Calculated properties

orthorhombic CuAgO in #63 / HSEsol / V/N 13.6 Å3/atom
rhombohedral Be₃Zn₂S₃Se₂ in #160 / mBEEF / enthalpy of formation -0.88 eV per atom